First-principles data

According to r2SCAN, interstitial F in HfZrO4 (P21) (an ordered alloy) (remark: the spin is unsure; a lower state may be missing; the guest may have taken a host atom's site) has a unpaired electrons (charge +3) of 0.0, a unpaired electrons (charge +2) of 1, a unpaired electrons (charge +1) of 0.0 and a local moment on the F atom (charge +2, in its PAW sphere) of 0.00 μB. At the r2SCAN level, Pt incorporated on the Ge sublattice in zinc-blende Ge0.5Si0.5 shows a unpaired electrons (charge +1) of 1, a unpaired electrons (charge 0) of 0.0, a unpaired electrons (charge -1) of 1, a unpaired electrons (charge -2) of 0.0, a local moment on the Pt atom (charge +1, in its PAW sphere) of 0.18 μB and a local moment on the Pt atom (charge -1, in its PAW sphere) of 0.20 μB. According to r2SCAN, Pd on Si's site in Si2ON2 (Cmc21) (remark: the spin is unsure) has a unpaired electrons (charge +2) of 0.0, a unpaired electrons (charge +1) of 1, a unpaired electrons (charge -1) of 1, a unpaired electrons (charge -3) of 1, a unpaired electrons (charge -4) of 0.0 and a local moment on the Pd atom (charge +1, in its PAW sphere) of 0.34 μB. According to r2SCAN, Ga incorporated on the C sublattice in zinc-blende silicon carbide (remark: the spin is unsure) has a unpaired electrons (charge 0) of 1, a unpaired electrons (charge -1) of 0.0 and a local moment on the Ga atom (charge 0, in its PAW sphere) of 0.22 μB. At the r²SCAN+rVV10 level, Cu incorporated on the As sublattice in monoclinic As2Se3 (arsenic(III) selenide) (C2/m) (4i Wyckoff site, 6 Se neighbours, mean distance 2.68 Å) (remark: the spin is unsure) shows a unpaired electrons (charge +2) of 0.0, a unpaired electrons (charge -1) of 1, a unpaired electrons (charge -2) of 0.0 and a local moment on the Cu atom (charge -1, in its PAW sphere) of 0.27 μB. According to r2SCAN, W on Cu's site in Cu2O (Pn-3m) (remark: the spin is unsure) has a unpaired electrons (charge +1) of 2, a unpaired electrons (charge 0) of 1, a unpaired electrons (charge -1) of 0.0, a local moment on the W atom (charge +1, in its PAW sphere) of 1.18 μB and a local moment on the W atom (charge 0, in its PAW sphere) of 0.60 μB. According to r2SCAN, interstitial Cu in FeSi-type RuSi (P213) (remark: the spin is unsure; a lower state may be missing) has a unpaired electrons (charge +1) of 0.0, a unpaired electrons (charge 0) of 1 and a local moment on the Cu atom (charge 0, in its PAW sphere) of 0.00 μB. According to r2SCAN, B on Al's site in MgAl2O4 spinel (Fd-3m) has a unpaired electrons (charge +3) of 1, a unpaired electrons (charge +2) of 0.0, a unpaired electrons (charge +1) of 1, a unpaired electrons (charge 0) of 0.0 and a unpaired electrons (charge -2) of 0.0.